Simulation summary

Calculations on the H<sub>i</sub>–Cl<sub>Se</sub> pair in cubic zinc(II) selenide (charge 0, C2v symmetry, local vibrational mode: the highest of 4, an asymmetric Zn-H-Zn stretch) with HSE06 at r2SCAN's lattice (remark: rough, as the stretch pulls hard on its neighbours) yield a harmonic vibrational frequency (64-site supercell, single k-point) of 1624 cm^-1.
Calculations on F on O's site next to Li on Ga's site in β-Ga2O3 (C2/m) (charge 0, spin 1/2, on the Ga site with 4 O at a mean 1.84 Å and the O site with 3 Ga at a mean 1.91 Å, about C1 symmetry, nucleus: Ga with 4 O at 1.82 to 1.86 Å, 3.31 Å from the atom with the most spin) with DD-PBE0 on HSE06 geometries (remark: the isotropic part lacks core polarization) yield a ⁶⁹Ga isotropic hyperfine coupling of -14.3 MHz and an anisotropic part (A∥ − a<sub>iso</sub>)/2 of the ⁶⁹Ga hyperfine interaction of 0.47 MHz.
With DFT-r2SCAN, we obtain for an O atom (bonded to 2 In and 1 Ga; to 1 In and 2 Ga without the defect; 2.45 Å from the defect) at interstitial H (charge -1; as H on metal; nearest metals Ga at 1.5 Å, In at 2.5 Å, Ga at 2.8 Å, Ga at 2.9 Å and Ga at 3.2 Å) in non-crystalline In-Ga oxide of metal composition In:Ga = 1:5 (remark: not checked against measurements; a learned potential made the glass; usually not the lowest form at this charge; without the cell's charged background, about 0.2 eV higher per unit of positive charge; with the core hole its sign may differ) a ΔE<sub>B</sub>(O 1s, initial state) with respect to the pristine-film O average of 0.03 eV and an initial-state oxygen 1s core-electron binding energy minus that of the same atom without the defect of -0.41 eV.
Calculations on the band of the scissor of CH2 bonded to C and N (mixed with the antisymmetric deformation of CH3 bonded to N; one mode per cell) at the reacting site after the step Ge-H* + Hf(NEtMe)4 → Ge-NEtMe* + HfH(NEtMe)3 on H/Ge(100)-(2×1) at 1 ML coverage (one H on each dimerized Ge) (cell area 1.3 nm²) with DFT-PBEsol (remark: not checked against measurements; the product may have lower forms; rough, from few k-points) yield a sum of the two in-plane components of the infrared intensity per cell of 14 km/mol.
With PBEsol on r2SCAN+rVV10 geometries, we obtain for perovskite BaTiO<sub>3</sub> with 4 K for Ba and 4 Ta for Ti per 8 formula units (single SQS, fully relaxed, space group Cc, pseudocubic a ≤ b ≤ c) (remark: not checked against measurements) an average oxygen Born charge along a of -3.11 e, a mean Born effective charge Z*<sub>bb</sub> of O of -3.03 e and an average Born effective charge of O along the c axis of -3.03 e.
Calculations on an O atom (bonded to 1 In, 1 Ga and 1 Zn; 3.00 Å from the defect) at an O vacancy with one H 3.4 Å away (charge -1; as H on metal; the missing O was bonded to 2 Ga and 2 Zn; the metals nearest to the vacant site are Zn at 1.3 Å, Zn at 1.6 Å, Ga at 2.3 Å, In at 2.8 Å and Ga at 3.2 Å) in InGaZnO<sub>4</sub> (amorphous, quench rate = 3 K/ps) with HSE06 on r2SCAN geometries (remark: such values missed their lab check; a learned potential made the glass; it may ionize in a larger cell; metals trap two of the electrons, and in HSE06 such forms are almost never as stable as charge +1) yield a ¹⁷O QCC (C_Q) of 5.50 MHz.
With rev-vdW-DF2, we obtain for SiH3SiH2 adsorbed on Si-terminated tetragonal WSi2(112) precovered with 14.5 Si per nm² (1.24 nm² cell) (remark: an adsorbed state may be short-lived; the search may have missed a lower arrangement of the layer) a shortest Si(adsorbate)–Si(surface) bond length of 2.36 angstrom, an intra-adsorbate Si–H bond length of 1.50 angstrom and a d(Si–Si) in the adsorbate of 2.35 angstrom.
Calculations on a C atom (in a molecule with no bond to the surface; bonded to 3 H and C; one of 2 alike) of intact adsorbed Ru(EtCp)2 on a-Si<sub>3</sub>N<sub>4</sub> with 4.3 NH<sub>2</sub>/nm² and 4.3 NH/nm² (0.86 nm⁻² coverage) with PBEsol ΔSCF on r2SCAN+rVV10 geometries (remark: its lab check passed, but had no case like this; one small patch, and a learned potential made the glass; the surface is metastable, as it has a lower form) yield a C 1s core ionization energy (relative to the vacuum level of the surface with no adsorbate, calibrated using one experimental peak) of 289.11 eV.
With ωB97M-V/C-PCM//B3LYP-D4 with no outer waters, we obtain for the aqueous speciation reaction [Sb(C<sub>2</sub>H<sub>4</sub>NO<sub>2</sub>)(OH)<sub>2</sub>(H<sub>2</sub>O)] + C<sub>2</sub>H<sub>5</sub>NO<sub>2</sub> = [Sb(C<sub>2</sub>H<sub>4</sub>NO<sub>2</sub>)<sub>2</sub>(OH)(H<sub>2</sub>O)] + H<sub>2</sub>O (ligand, in any protonation state: glycinate) (remark: not checked against measurements, and ωB97M-V/SMD's mean absolute error on binding constants is 9.3 log units) a decadic logarithm of K<sub>eq</sub> at 25 °C of 0.5.
Calculations on Re<sub>Zn</sub> in B4 zinc(II) oxide (spin magnetic moments of 2 and 3 μB in charge states +3 and +2, respectively) with DFT-r2SCAN (remark: from an extrapolated curve; such barriers missed their lab check, and real ones can be far lower) yield a classical electron capture barrier at charge +3 from the configuration coordinate diagram of 0.21 eV, an electron capture barrier from Marcus theory (initial charge state +3) of 0.23 eV and a ΔE<sub>b</sub> for h⁺ capture (Marcus), initial charge state +2 of 0.01 eV.
With r2SCAN with HSE06 band edges, we obtain for Ni on Mg's site in MgZnO2 (Pmc21) (an ordered alloy, with the pure elements as reservoirs) (remark: not checked against measurements) a defect formation energy with E<sub>F</sub> halfway between the VBM and CBM of 4.11 eV and an equilibrium charge state for a mid-gap Fermi level of 0.00 e.
Calculations on the etch step *RuCl + *Cl → RuCl2(g) (the Ru is an adatom, and takes Cl from the terrace) on RuAl(110) with 4.0 Cl per nm² on its terrace (1.00 nm² cell) with RPBE//r2SCAN+rVV10 (remark: not checked against measurements; its electronic state is in doubt; r2SCAN+rVV10's magnetism here may be an artefact; the open-shell product is less sure) yield a maximum energy climb along the path through desorption, from any state to a later one of 3.49 eV.